DFT results

an isolated pair of neutral K and Hf atoms, lowest electronic state found, relative to the separate atoms by scalar-relativistic ωB97M-V (remark: not checked against measurements; lacks spin-orbit coupling, which matters here) => interaction energy at a separation of 1 Å 145.0 eV, interaction energy at a separation of 1.1 Å 95.92 eV, interaction energy at a separation of 1.2 Å 64.77 eV, interaction energy at a separation of 1.3 Å 44.55 eV, interaction energy at a separation of 1.4 Å 31.04 eV, interaction energy at a separation of 1.5 Å 21.61 eV
V + Hf system (two neutral atoms in free space), most stable electronic state found, E = 0 for the dissociated atoms by scalar-relativistic ωB97M-V (remark: not checked against measurements; lacks spin-orbit coupling, which matters here) => interaction energy at a separation of 1 Å 124.6 eV, interaction energy at a separation of 1.1 Å 75.68 eV, interaction energy at a separation of 1.2 Å 45.55 eV, interaction energy at a separation of 1.3 Å 26.92 eV, interaction energy at a separation of 1.4 Å 15.48 eV, interaction energy at a separation of 1.5 Å 8.405 eV
an isolated pair of neutral Zn and Y atoms, lowest electronic state found, relative to the separate atoms by scalar-relativistic PBE0 (remark: not checked against measurements) => interaction energy at a separation of 1.2 Å 55.69 eV, interaction energy at a separation of 1.3 Å 37.44 eV, interaction energy at a separation of 1.4 Å 25.52 eV, interaction energy at a separation of 1.5 Å 17.61 eV, interaction energy at a separation of 1.6 Å 12.27 eV, interaction energy at a separation of 1.8 Å 6.038 eV
Sc + Rb system (two neutral atoms in free space), most stable electronic state found, E = 0 for the dissociated atoms by scalar-relativistic ωB97M-V (remark: not checked against measurements) => interaction energy at a separation of 0.25 Å 8358.2 eV, interaction energy at a separation of 0.3 Å 5482.6 eV, interaction energy at a separation of 0.35 Å 3817.8 eV, interaction energy at a separation of 0.4 Å 2658.5 eV, interaction energy at a separation of 0.45 Å 1875.7 eV, interaction energy at a separation of 0.5 Å 1367.0 eV
H + O system (two neutral atoms in free space), most stable electronic state found, E = 0 for the dissociated atoms by scalar-relativistic r2SCAN (remark: not checked against measurements) => interaction energy at a separation of 0.6 Å 4.583 eV, interaction energy at a separation of 0.7 Å -1.050 eV, interaction energy at a separation of 0.8 Å -3.588 eV
Sc + Ru system (two neutral atoms in free space), most stable electronic state found, E = 0 for the dissociated atoms by scalar-relativistic CCSD(T) (remark: not checked against measurements) => interaction energy at a separation of 0.7 Å 527.2 eV, interaction energy at a separation of 0.8 Å 299.9 eV, interaction energy at a separation of 0.9 Å 173.5 eV, interaction energy at a separation of 1 Å 102.2 eV, interaction energy at a separation of 1.1 Å 60.24 eV, interaction energy at a separation of 1.2 Å 34.43 eV
Cr + Y system (two neutral atoms in free space), most stable electronic state found, E = 0 for the dissociated atoms by scalar-relativistic MP2 (remark: not checked against measurements; less sure, as one determinant describes the pair poorly; far from CCSD(T), as second order isn't enough) => interaction energy at a separation of 1.6 Å 2.244 eV
Re + Hg system (two neutral atoms in free space), most stable electronic state found, E = 0 for the dissociated atoms by scalar-relativistic CCSD(T) (remark: not checked against measurements) => interaction energy at a separation of 0.45 Å 7882.1 eV, interaction energy at a separation of 1 Å 336.9 eV, interaction energy at a separation of 1.1 Å 213.3 eV
C + Ba system (two neutral atoms in free space), most stable electronic state found, E = 0 for the dissociated atoms by scalar-relativistic ωB97M-V (remark: not checked against measurements) => interaction energy at a separation of 1 Å 62.97 eV, interaction energy at a separation of 1.1 Å 38.60 eV, interaction energy at a separation of 1.2 Å 23.10 eV, interaction energy at a separation of 1.3 Å 13.46 eV, interaction energy at a separation of 1.4 Å 7.474 eV, interaction energy at a separation of 1.5 Å 3.731 eV
an isolated pair of neutral Pd and Hf atoms, lowest electronic state found, relative to the separate atoms by scalar-relativistic MP2 (remark: not checked against measurements; lacks spin-orbit coupling, which matters here; far from CCSD(T), as second order isn't enough) => interaction energy at a separation of 1.5 Å 15.46 eV, interaction energy at a separation of 1.6 Å 7.426 eV, interaction energy at a separation of 1.8 Å -0.607 eV
P + Co system (two neutral atoms in free space), most stable electronic state found, E = 0 for the dissociated atoms by scalar-relativistic r2SCAN (remark: not checked against measurements) => interaction energy at a separation of 0.2 Å 7737.5 eV, interaction energy at a separation of 0.25 Å 4901.7 eV, interaction energy at a separation of 0.3 Å 3199.5 eV, interaction energy at a separation of 0.35 Å 2171.0 eV, interaction energy at a separation of 0.4 Å 1513.1 eV, interaction energy at a separation of 0.45 Å 1083.4 eV
Al + Xe system (two neutral atoms in free space), most stable electronic state found, E = 0 for the dissociated atoms by scalar-relativistic r2SCAN (remark: not checked against measurements) => interaction energy at a separation of 0.25 Å 7475.7 eV, interaction energy at a separation of 0.3 Å 4987.3 eV, interaction energy at a separation of 0.35 Å 3452.5 eV, interaction energy at a separation of 0.4 Å 2436.0 eV, interaction energy at a separation of 0.45 Å 1768.1 eV, interaction energy at a separation of 0.5 Å 1318.7 eV
H + Cd system (two neutral atoms in free space), most stable electronic state found, E = 0 for the dissociated atoms by scalar-relativistic ωB97M-V (remark: not checked against measurements) => interaction energy at a separation of 0.05 Å 9011.5 eV, interaction energy at a separation of 0.07 Å 5628.6 eV, interaction energy at a separation of 0.1 Å 3274.3 eV, interaction energy at a separation of 0.125 Å 2262.1 eV, interaction energy at a separation of 0.15 Å 1643.7 eV, interaction energy at a separation of 0.2 Å 971.8 eV
H + Rh system (two neutral atoms in free space), most stable electronic state found, E = 0 for the dissociated atoms by scalar-relativistic CCSD(T) (remark: not checked against measurements) => interaction energy at a separation of 0.25 Å 591.6 eV, interaction energy at a separation of 0.3 Å 407.0 eV, interaction energy at a separation of 0.35 Å 286.9 eV, interaction energy at a separation of 0.4 Å 204.4 eV, interaction energy at a separation of 0.45 Å 146.7 eV, interaction energy at a separation of 0.5 Å 106.1 eV
an isolated pair of neutral Ne and Ag atoms, lowest electronic state found, relative to the separate atoms by scalar-relativistic CCSD(T) (remark: not checked against measurements) => interaction energy at a separation of 1.1 Å 51.23 eV, interaction energy at a separation of 1.2 Å 32.64 eV, interaction energy at a separation of 1.3 Å 20.76 eV, interaction energy at a separation of 1.4 Å 13.26 eV, interaction energy at a separation of 1.5 Å 8.539 eV, interaction energy at a separation of 1.6 Å 5.561 eV
Pd + Os system (two neutral atoms in free space), most stable electronic state found, E = 0 for the dissociated atoms by scalar-relativistic CCSD(T) (remark: not checked against measurements; lacks spin-orbit coupling, which matters here) => interaction energy at a separation of 2 Å -0.302 eV, interaction energy at a separation of 2.2 Å -1.658 eV
Be + Bi system (two neutral atoms in free space), most stable electronic state found, E = 0 for the dissociated atoms by scalar-relativistic PBE0 (remark: not checked against measurements) => interaction energy at a separation of 0.15 Å 9530.5 eV, interaction energy at a separation of 0.2 Å 5326.0 eV, interaction energy at a separation of 0.25 Å 3322.0 eV, interaction energy at a separation of 0.3 Å 2205.0 eV, interaction energy at a separation of 0.35 Å 1512.9 eV, interaction energy at a separation of 0.4 Å 1069.6 eV
H + Xe system (two neutral atoms in free space), most stable electronic state found, E = 0 for the dissociated atoms by scalar-relativistic LDA (remark: not checked against measurements) => interaction energy at a separation of 0.25 Å 719.7 eV, interaction energy at a separation of 0.3 Å 485.7 eV, interaction energy at a separation of 0.35 Å 338.7 eV, interaction energy at a separation of 0.4 Å 244.2 eV, interaction energy at a separation of 0.45 Å 181.6 eV, interaction energy at a separation of 0.5 Å 138.7 eV
an isolated pair of neutral H and Ag atoms, lowest electronic state found, relative to the separate atoms by scalar-relativistic ωB97M-V (remark: not checked against measurements) => interaction energy at a separation of 1.2 Å -0.345 eV, interaction energy at a separation of 1.3 Å -1.431 eV
In + Lu system (two neutral atoms in free space), most stable electronic state found, E = 0 for the dissociated atoms by scalar-relativistic Hartree-Fock (remark: not checked against measurements) => interaction energy at a separation of 0.9 Å 413.4 eV, interaction energy at a separation of 1 Å 260.3 eV, interaction energy at a separation of 1.1 Å 169.4 eV, interaction energy at a separation of 1.2 Å 112.8 eV, interaction energy at a separation of 1.3 Å 76.24 eV, interaction energy at a separation of 1.4 Å 52.17 eV
an isolated pair of neutral Ga and Re atoms, lowest electronic state found, relative to the separate atoms by scalar-relativistic PBE0 (remark: not checked against measurements; lacks spin-orbit coupling, which matters here) => interaction energy at a separation of 1.6 Å 10.97 eV, interaction energy at a separation of 1.8 Å 3.210 eV, interaction energy at a separation of 2 Å 0.077 eV, interaction energy at a separation of 2.2 Å -0.917 eV
Al + Ga system (two neutral atoms in free space), most stable electronic state found, E = 0 for the dissociated atoms by scalar-relativistic PBE0 (remark: not checked against measurements) => interaction energy at a separation of 1.8 Å 1.568 eV, interaction energy at a separation of 2 Å -0.352 eV, interaction energy at a separation of 2.2 Å -1.171 eV
Pd + Xe system (two neutral atoms in free space), most stable electronic state found, E = 0 for the dissociated atoms by scalar-relativistic LDA (remark: not checked against measurements) => interaction energy at a separation of 0.8 Å 685.3 eV, interaction energy at a separation of 0.9 Å 436.1 eV, interaction energy at a separation of 1 Å 275.9 eV, interaction energy at a separation of 1.1 Å 173.9 eV, interaction energy at a separation of 1.2 Å 109.9 eV, interaction energy at a separation of 1.3 Å 69.73 eV
Lu + Bi system (two neutral atoms in free space), most stable electronic state found, E = 0 for the dissociated atoms by scalar-relativistic LDA (remark: not checked against measurements) => interaction energy at a separation of 0.45 Å 7777.0 eV, interaction energy at a separation of 0.5 Å 5436.4 eV, interaction energy at a separation of 0.6 Å 2785.4 eV, interaction energy at a separation of 0.7 Å 1542.9 eV, interaction energy at a separation of 0.8 Å 894.1 eV, interaction energy at a separation of 0.9 Å 537.9 eV